Simulation summary

Calculations on Ru substituting for Fe in NbFeSe2 (P21/c) (1 in 8) with rVV10 yield an electronic density of states near the Fermi level (within about 0.4 eV) of 0.586 states/eV per atom, a spin polarisation of the electronic states near the Fermi level of -16.95 %, a total magnetic moment per cell of 13.12 μB and a largest local spin magnetic moment μ<sub>spin</sub> of 2.262 μB.
With r2SCAN+SOC, we obtain for MoTe2 (P21/m) an electronic density of states near the Fermi level (within about 0.4 eV) of 0.301 states/eV per atom.
Calculations on a neutral V<sub>Sn</sub> center (site 2 of 3) in ordered Sn<sub>0.375</sub>Ge<sub>0.625</sub> (Pmm2) (32 atoms/cell) with DFT (LDA) yield an electronic density of states near the Fermi level (within about 0.4 eV) of 0.229 states/eV per atom.
Calculations on TaRh3 (R-3m) with DFT (PBEsol) yield an electronic density of states near the Fermi level (within about 0.4 eV) of 0.647 states/eV per atom.
Calculations on a neutral V<sub>O</sub> center (site 1 of 3) in Nb<sub>4</sub>Ba<sub>5</sub>LiO<sub>15</sub> (R-3m) (25 atoms/cell) with DFT (PBEsol) yield an electronic density of states near the Fermi level (within about 0.4 eV) of 0.293 states/eV per atom.
Calculations on Al<sub>8</sub>Cu<sub>2</sub>PtNiEu<sub>4</sub> (Cm) with hybrid DFT (HSE06) yield an electronic density of states near the Fermi level (within about 0.4 eV) of 0.391 states/eV per atom, a spin polarisation of the electronic states near the Fermi level of 6.33 % and a largest local spin magnetic moment μ<sub>spin</sub> of 6.959 μB.
With DFT (LDA), we obtain for a neutral Hf vacancy in Hf4SnGe (P4/mcc) (24-atom cell) an electronic density of states near the Fermi level (within about 0.4 eV) of 0.725 states/eV per atom.
Calculations on Hf4In2BN (P-3m1) with DFT (r2SCAN) yield an electronic density of states near the Fermi level (within about 0.4 eV) of 0.353 states/eV per atom.
Calculations on GaAu<sub>6</sub>Mg<sub>5</sub> (Immm) with DFT (r2SCAN) yield an electronic density of states near the Fermi level (within about 0.4 eV) of 0.264 states/eV per atom.
With r2SCAN+SOC, we obtain for Ti substituting for Sc in YScCu2Ga2 (P-3m1) (1 in 6) an electronic density of states near the Fermi level (within about 0.4 eV) of 0.500 states/eV per atom.
With DFT (r2SCAN), we obtain for a neutral V<sub>Ni</sub> center (site 2 of 4) in FeNi<sub>3</sub> (Cm) (32 atoms/cell) an electronic density of states near the Fermi level (within about 0.4 eV) of 0.849 states/eV per atom, a spin polarisation of the electronic states near the Fermi level of -67.10 %, a total magnetic moment per cell of 39.97 μB and a largest local spin magnetic moment μ<sub>spin</sub> of 3.111 μB.
Calculations on a Bi<sub>Ni</sub> center in CaF2-type NiSi<sub>2</sub> (substituted fraction x = 1/16) with DFT (r2SCAN) yield an electronic density of states near the Fermi level (within about 0.4 eV) of 0.321 states/eV per atom.